Computed values

Calculations on the Y₂Al(0 0 1) surface (space group Pnma) (film 4.7 angstroms in thickness) with mBEEF yield an E_vac − E_F of 3.2 eV.
With PBEsol, we obtain for the VCrFeSi(1 1 0) surface (space group F4̄3m) (film 4.0 angstroms in thickness) (remark: doubtful) an E_vac − E_F of 4.7 eV.
With PBEsol, we obtain for the SrNiGa₃(1 0 0) surface (space group I4mm) (film 6.4 angstroms in thickness) an E_vac − E_F of 3.7 eV.
With r2SCAN, we obtain for the ordered YAs₀.₅Sb₀.₅(112̄0) surface (space group P6₃/mmc) (film 10.4 angstroms in thickness) an E_vac − E_F of 3.9 eV.